excess fluorine atom in a-TiN, average over simulation cells / r2SCAN on a learned potential's geometries (remark: a learned potential made the glass; too high, as those sites weren't relaxed in DFT) / median energy of its other sites above the most stable 2.23 eV
an extra F atom in amorphous TaN, mean over cells / r2SCAN on a learned potential's geometries (remark: a learned potential made the glass; too high, as those sites weren't relaxed in DFT) / median energy of its other sites above the most stable 2.70 eV
excess oxygen atom in a-Ru50Ta50, average over simulation cells / r2SCAN on a learned potential's geometries (remark: a learned potential made the glass; too high, as those sites weren't relaxed in DFT) / median energy of its other sites above the most stable 1.72 eV